Simulation summary

## CoRu$_{3}$Si$_{8}$ [Pm$\bar{3}$m]
SevenNet-l3i5 (machine-learned potential) results
formation enthalpy: -0.37 eV atom⁻¹

## Hg$_{3}$MgO$_{4}$ [Pm]
DFT-PBE results
remark: doubtful: it includes the strain energy of another functional's geometry
formation enthalpy: -0.68 eV atom⁻¹

## WReO6 [P4/mmm]
PW91 results
remark: doubtful: it includes the strain energy of another functional's geometry
formation enthalpy: -1.94 eV atom⁻¹

## Se$_{4}$TiZr [P4/mmm]
PET-OMat-S (machine-learned potential) results
formation enthalpy: -0.85 eV atom⁻¹

## B$_{4}$Pt$_{5}$ [P6$_{3}$/mmc]
DFT-PBEsol results
formation enthalpy: -0.07 eV atom⁻¹

## Cu$_{3}$O$_{12}$Ti$_{4}$ [Im$\bar{3}$]
SevenNet-l3i5 (machine-learned potential) results
formation enthalpy: -2.04 eV atom⁻¹

## HfLu$_{2}$O$_{7}$Si [Cm]
RPBE results
formation enthalpy: -3.21 eV atom⁻¹

## Pd$_{3}$PtRu$_{2}$Si$_{3}$ [Amm2]
DFT-PBE results
remark: doubtful: it includes the strain energy of another functional's geometry
formation enthalpy: -0.47 eV atom⁻¹

## CdHgTe$_{2}$ [P$\bar{4}$m2]
RPBE results
formation enthalpy: -0.29 eV atom⁻¹

## La2YAlO6 [P3m1]
DFT (r2SCAN) results
formation enthalpy: -3.33 eV atom⁻¹

## Al5P4As [R3m]
DFT-PBE results
formation enthalpy: -0.60 eV atom⁻¹

## ClGeHO [Pmm2]
SevenNet-0 (machine-learned potential) results
formation enthalpy: -0.85 eV atom⁻¹